Simulation summary

Compound; Symmetry; Case; lab value; Functional; Remark; Result
Rb2PbUO6; Fm-3m; (111) surface; -; DFT-r2SCAN; -; surface energy per unit area 0.95 J m-2
RaPo; P63/mmc; -; -; DFT-r2SCAN; -; formation energy from the elements -1.74 eV per atom
Ba3LaZr2Ti2N8; P4mm; -; -; r2SCAN+rVV10; -; reflectance contrast between polarisations at 1550 nm 70 points
HgBe4Te5; I-4; -; -; HSEsol; -; "electronic contribution to the dielectric constant 7.64; frequency of the softest optical mode at the Brillouin-zone center 62 cm⁻¹; highest zone-centre phonon wavenumber with the longitudinal-optical (LO) correction 502 cm⁻¹"
K3NaMgP14; P1; no spin; -; DFT-r2SCAN; -; formation energy from the elements -0.41 eV per atom
ordered Hf0.5Ti0.5O2; I41/amd; -; Hf0.5Ti0.5O2 (Pbcn): density = 7.21 g/cm³; DFT-r2SCAN; -; "crystal density 6.62 g/cc; energy relative to competing phases 108 meV per atom; cohesive energy Ec 7.19 eV per atom"
P2S3 (diphosphorus trisulfide); P21/c; -; -; r2SCAN+rVV10; -; "modulus of rigidity (G) 11 GPa; elastic modulus 28 GPa"
Mg3MnO4; Pm-3m; temperature: 300, grain: 20; -; r2SCAN+U; -; "relative weight of four-phonon processes in the scattering of heat-conducting phonons at 300 K (r2SCAN+U Boltzmann transport) 8.1 %; thermal-conductivity-weighted median phonon mean free path Λ50 at 300 K (Boltzmann transport, r2SCAN with Hubbard U) 102.8 nm"
PtHgSb; F-43m; -; -; r2SCAN+rVV10, from the Fermi surface; -; average plasma frequency ωp 6.23 eV
Rb2PtC2; P4122; -; -; DFT-r2SCAN; -; formation energy from the elements -0.14 eV per atom
NdLuTi2O7; Ima2; -; -; r2SCAN+U; 4f moments left out; magnetic moment 0.00 μB per atom
ZnHf2S4; P-4m2; -; -; DFT-r2SCAN; -; magnetic moment 0.00 μB per atom
SmMoO3; Pnma; -; -; r2SCAN+U; 4f moments left out; "largest site-resolved magnetic moment 1.68 Bohr magnetons; magnetization 0.00 T; magnetic energy difference ΔE = E_other − EFM (lowest-energy other order) -67 meV per magnetic atom"
Mo2P (dimolybdenum phosphide); P21/m; (100) facet; -; DFT-r2SCAN; -; workfunction 4.59 eV
Ag2InBS4; I-4; -; -; DFT-r2SCAN; -; formation energy from the elements -0.45 eV per atom
Sr2CrVO7F; P21; temperature: 300; -; Boltzmann equation in PET-MAD, on a structure that the potential relaxed and DFT didn't; -; "isotropic average of the lattice thermal conductivity κl at 300 K from MLP-based BTE calculations 0.91 W/m·K; lattice thermal conductivity along the most conductive direction at 300 K from the Boltzmann transport equation with a machine-learned potential 0.99 W/m·K; MLIP-BTE phonon thermal conductivity at 300 K, minimised over all directions 0.85 W/m·K; κL anisotropy (max/min) at 300 K from the phonon BTE with an ML potential 1.17; average isotopically pure lattice thermal conductivity at 300 K (BTE, machine-learning potential) 0.91 W/m·K; mean frequency-normalised phonon linewidth at 300 K from MLIP-based Boltzmann transport 7.60 %"